Q: What does PBE give for an ultrathin sheet of PdTaNbS$_{6}$ (Cm) (layer count 2)?
A: The density of states within about 0.2 eV of the Fermi level is 0.161 states/eV per atom.

Q: What does PBE give for an ultrathin sheet of NbWS$_{4}$ (Cm) (layer count 2)?
A: The density of states within about 0.2 eV of the Fermi level is 0.459 states/eV per atom.

Q: What does r2SCAN give for α-WSi$_{2}$?
A: The density of states within about 0.2 eV of the Fermi level is 0.071 states/eV per atom.

Task: estimate the LDA result for an ultrathin sheet of CuSe (Pmmn) (1-layer slab).
Answer: density of states within about 0.2 eV of the Fermi level 0.393 states/eV per atom

Q: What does optB88-vdW give for the (001) surface of ZnSb2 (Pa-3) (9.8 Å film)?
A: The density of states within about 0.2 eV of the Fermi level is 0.336 states/eV per atom.

Q: What does WC give for the (0001) face of InC (P6$_{3}$/mmc) (d$_{slab}$ = 12.5 Å)?
A: The density of states within about 0.2 eV of the Fermi level is 0.347 states/eV per atom.

Task: estimate the LDA result for a slab cut parallel to the (100) plane of WIr (ca. 11 Å thick).
Answer: density of states within about 0.2 eV of the Fermi level 0.720 states/eV per atom

Q: What does AM05 give for a slab cut parallel to the (001) plane of SrSi$_{2}$ (thickness ≈ 8 Å, Ge substituted for the outermost Si)?
A: The density of states within about 0.2 eV of the Fermi level is 0.614 states/eV per atom.

Q: What does r2SCAN give for the (11$\bar{2}$0) face of Y$_{2}$C electride (d$_{slab}$ = 5.4 Å)?
A: The density of states within about 0.2 eV of the Fermi level is 0.976 states/eV per atom.

Task: estimate the LDA result for the (110) face of zincblende NbN (F$\bar{4}$3m) (d$_{slab}$ = 6.7 Å).
Answer: density of states within about 0.2 eV of the Fermi level 0.233 states/eV per atom

Q: What does PBE give for the (001) face of PdNiGe (P4/nmm) (d$_{slab}$ = 12.6 Å)?
A: The density of states within about 0.2 eV of the Fermi level is 0.193 states/eV per atom.

Q: What does PBE give for SnBi (I$\bar{4}$m2)?
A: The density of states within about 0.2 eV of the Fermi level is 0.541 states/eV per atom and the mean Fermi velocity is 10.51 10⁵ m/s.